DFT results

| Compound | Symmetry | Method | Splitting between the top valence band and the next same-spin band [eV] |
|---|---|---|---|
| KO$_{2}$ | C2/c | r2SCAN | 0.00 |
| Li$_{3}$BaMnN$_{3}$ | R$\bar{3}$ | r2SCAN | 0.05 |
| MnSi(BO$_{3}$)$_{2}$ | R$\bar{3}$ | r2SCAN+U | 0.00 |
| Cs$_{4}$AgCa$_{3}$F$_{12}$ | Im$\bar{3}$m | r2SCAN | 0.36 |
| Ra$_{2}$LuNpO$_{6}$ | Fm$\bar{3}$m | r2SCAN | 0.63 |
| CuZnGe$_{2}$O$_{6}$ | C2/c | r2SCAN | 0.50 |
| Rb$_{3}$MnCl$_{5}$ | I4/mcm | r2SCAN+U+rVV10 | 0.00 |
| cubic double perovskite La$_{2}$CoFeO$_{6}$ | - | r2SCAN+U | 0.00 |
| Co$_{3}$O$_{3}$(PO$_{4}$) | R3m | r2SCAN+U | 0.07 |
| Ba6Fe8S15 | I4/m | r2SCAN | 0.00 |
| CsTiSe$_{2}$ | C2/c | r2SCAN+rVV10 | 0.00 |
| MoO(PO$_{4}$) | Pnma | r2SCAN+U | 0.00 |
| Rb2GdYS4 | P-3m1 | r2SCAN+rVV10 | 0.00 |
| MnCr$_{2}$TeO$_{8}$ | Cmmm | r2SCAN+U | 0.03 |
| CrF$_{3}$·2H$_{2}$O | P2$_{1}$/c | r2SCAN+U+rVV10 | 0.00 |
| CaLaCuGaO$_{5}$ | Cm | r2SCAN | 0.62 |